Calculated properties

DFT (PBEsol) predicts that a neutral Fe vacancy defect (v(Fe)) (site 3 of 3) in Fe7Hf2 in C2/m (36-site supercell) has a density of states within about 0.4 eV of the Fermi level of 1.053 states/eV per atom, a spin polarisation near the Fermi level of -15.31 %, a net spin moment of the cell of 48.13 μB and a largest spin moment on one atom of 2.229 μB.
r2SCAN meta-GGA gives a neutral C vacancy defect (v(C)) in CdAg3RbC6N6 in P312 (34-site supercell) (remark: doubtful) a largest spin moment on one atom of 1.555 μB.
DFT (PBEsol) predicts that MnNaRb2H6 in P-3m1 (remark: without LO-TO splitting) has a highest zone-center phonon of 1578 cm⁻¹.
r2SCAN meta-GGA gives Ir substituting for Si (site 2 of 5) in 15R-SiC in R3m (1 in 20) (remark: doubtful) a net spin moment of the cell of 0.219 μB and a largest spin moment on one atom of 0.072 μB.
r2SCAN meta-GGA gives Zr2Fe3Ge in P63/mmc a density of states within about 0.4 eV of the Fermi level of 0.500 states/eV per atom, a spin polarisation near the Fermi level of -4.63 % and a largest spin moment on one atom of 2.354 μB.
r2SCAN meta-GGA gives Pd17PtTe12 in Amm2 a density of states within about 0.4 eV of the Fermi level of 0.527 states/eV per atom.
HSEsol gives the (100) face of Mo3WNbTa in P21/m (13.5 Å thin film) (remark: doubtful) a density of states within about 0.2 eV of the Fermi level of 0.504 states/eV per atom.
DFT (PBEsol) gives an atomically thin sheet of ordered W0.5Mo0.5O3 in Pm (2-layer) (remark: doubtful) an ionization energy of 8.68 eV.